Simulation summary

According to r2SCAN+rVV10, Pnnm FeSe2(010) on R-3m Bi2Se3(0001) has a work of separation of 0.337 J m⁻², a shortest interfacial contact distance of 3.20 angstrom and an interface dipole barrier of 0.144 eV.
According to r2SCAN+rVV10, the cubic SrN2O6(110)/cuprite Cu2O(110) interface has a work of separation of 0.553 J m⁻², a shortest interfacial contact distance of 1.87 angstrom and an interface dipole barrier of -0.331 eV.
According to r2SCAN+rVV10, the hexagonal Ru7B3(0001)/fluorite CaF2(111) interface (remark: this method failed a lab check: work of separation) has a work of separation of 1.09 J m⁻².
At the r2SCAN+rVV10 level, the CaF2(111)–Ta(110) interface (remark: this method failed a lab check: a work of adhesion's change between two substrates) shows a work of separation of 0.590 J m⁻², a work of adhesion (lesser of the work of separation and twice the metal surface energy) of 0.590 J m⁻² and a Young contact angle θY of 143 degrees.
According to r2SCAN+rVV10, R-3 NiTiO3(0001) on R-3 MgTiO3(0001) has a work of separation of 2.74 J m⁻², a shortest interfacial contact distance of 2.11 angstrom and an interface dipole barrier of 0.853 eV.
According to r2SCAN+rVV10, Fm-3m Ag(100) on I41/amd Mo2N(001) has a work of separation of 2.60 J m⁻², a shortest interfacial contact distance of 2.32 angstrom and an interfacial contact potential of 0.631 eV.
At the r2SCAN+rVV10 level, the cubic CoSi(100)/cubic MnO(100) interface (remark: this method failed a lab check: work of separation) shows a work of separation of 2.05 J m⁻².
At the r2SCAN+rVV10 level, Im-3m Li(110) on I-4 Ti3Ge(110), fit 4 shows a work of separation of 1.55 J m⁻², a shortest interfacial contact distance of 2.52 angstrom and an interfacial contact potential of -0.589 eV.
At the r2SCAN+rVV10 level, P-3m1 Cs2PtC2(11-20) on Pca21 ZrO2(100), fit 2 shows a work of separation of 0.732 J m⁻², a shortest interfacial contact distance of 2.76 angstrom and an interface dipole barrier of -2.07 eV.
According to r2SCAN+rVV10, the β-Mo2N(001)/cubic YSb(100) interface has a work of separation of 2.77 J m⁻², a shortest interfacial contact distance of 2.32 angstrom and an interfacial contact potential of -0.406 eV.
At the r2SCAN+rVV10 level, the monoclinic MoO2(010)/fcc Pt(111) interface, lattice match 2 shows a work of separation of 1.99 J m⁻², a shortest interfacial contact distance of 2.02 angstrom and an interfacial contact potential of 0.283 eV.
At the r2SCAN+rVV10 level, the tetragonal Sn(110)/rhombohedral NaScO2(10-14) interface, lattice match 2 (remark: this method failed a lab check: work of separation) shows a work of separation of 0.493 J m⁻².
According to r2SCAN+rVV10, the monoclinic CuAl(001)/tetragonal BaWO4(001) interface (remark: this method failed a lab check: work of separation) has a work of separation of 0.865 J m⁻².
According to r2SCAN+rVV10, the δ-Ni2Si(101)/hexagonal Sr(0001) interface has a work of separation of 2.29 J m⁻², a shortest interfacial contact distance of 2.69 angstrom and an interfacial contact potential of 2.19 eV.
According to r2SCAN+rVV10, R-3m Ba2PCl(01-12) on P63/mmc Na3As(10-10) has a work of separation of 0.711 J m⁻², a shortest interfacial contact distance of 2.72 angstrom and an interface dipole barrier of -1.33 eV.
According to r2SCAN+rVV10, the tetragonal LaOF(100)/rhombohedral RbLaO2(10-14) interface has a work of separation of 1.05 J m⁻², a shortest interfacial contact distance of 2.45 angstrom and an interface dipole barrier of 0.736 eV.
At the r2SCAN+rVV10 level, R3m BaTiO3(11-20) on I4/mcm BaTe2(112) shows a work of separation of 0.954 J m⁻², a shortest interfacial contact distance of 2.48 angstrom and an interface dipole barrier of -0.217 eV.
At the r2SCAN+rVV10 level, P4/mmm CoPt(101) on P212121 GeF2(101) (remark: this method failed a lab check: work of separation) shows a work of separation of 0.854 J m⁻².
According to r2SCAN+rVV10, the zircon-type ZrSiO4(100)/trigonal La2O3(0001) interface has a work of separation of 1.85 J m⁻², a shortest interfacial contact distance of 2.01 angstrom and an interface dipole barrier of 1.62 eV.
At the r2SCAN+rVV10 level, the hcp Lu(10-11)/bcc W(110) interface shows a work of separation of 3.77 J m⁻², a shortest interfacial contact distance of 2.84 angstrom and an interfacial contact potential of -1.50 eV.
At the r2SCAN+rVV10 level, the tetragonal Pt3Ge(112)/rock-salt InTe(110) interface shows a work of separation of 2.01 J m⁻², a shortest interfacial contact distance of 2.61 angstrom and an interfacial contact potential of 0.738 eV.
At the r2SCAN+rVV10 level, P21/c Bi2O3(010) on Cmc21 Cs2S3(010), fit 2 shows a work of separation of 0.416 J m⁻², a shortest interfacial contact distance of 2.84 angstrom and an interface dipole barrier of 1.24 eV.
According to r2SCAN+rVV10, the TiO2(112) (I4_1/amd)/cubic Si(100) interface has a work of separation of 1.38 J m⁻², a shortest interfacial contact distance of 1.70 angstrom and an interface dipole barrier of 0.128 eV.
At the r2SCAN+rVV10 level, the bcc Ta(111)/fcc Th(111) interface shows a work of separation of 3.25 J m⁻², a shortest interfacial contact distance of 2.77 angstrom and an interfacial contact potential of 0.415 eV.
According to r2SCAN+rVV10, the spinel Co3O4(110)/tetragonal BaTiO3(110) interface, lattice match 2 has a work of separation of 2.63 J m⁻², a shortest interfacial contact distance of 1.90 angstrom and an interface dipole barrier of 0.689 eV.
At the r2SCAN+rVV10 level, the orthorhombic NiSi(001)/tetragonal CuGaTe2(110) interface (remark: this method failed a lab check: work of separation) shows a work of separation of 1.20 J m⁻².
According to r2SCAN+rVV10, the orthorhombic W2C(101)/rhombohedral PdCoO2(01-12) interface has a work of separation of 3.23 J m⁻², a shortest interfacial contact distance of 1.94 angstrom and an interfacial contact potential of -0.687 eV.
According to r2SCAN+rVV10, the β′-NbRu(101)/orthorhombic BaSi2O5(100) interface (remark: this method failed a lab check: work of separation) has a work of separation of 1.12 J m⁻².
At the r2SCAN+rVV10 level, Im-3m Mo(110) on R-3m Bi2Se3(0001) (remark: this method failed a lab check: work of separation) shows a work of separation of 2.25 J m⁻².
According to r2SCAN+rVV10, P42/ncm AuBr(001) on Pnma P2O5(100) has a work of separation of 0.126 J m⁻², a shortest interfacial contact distance of 2.98 angstrom and an interface dipole barrier of -0.0834 eV.
According to r2SCAN+rVV10, the tetragonal Ni3P(101)/TiSi2(010) (Fddd) interface has a work of separation of 3.82 J m⁻², a shortest interfacial contact distance of 2.19 angstrom and an interfacial contact potential of 0.689 eV.
According to r2SCAN+rVV10, the cubic HfRu(110)/orthorhombic Sc2Te3(001) interface (remark: this method failed a lab check: work of separation) has a work of separation of 1.80 J m⁻².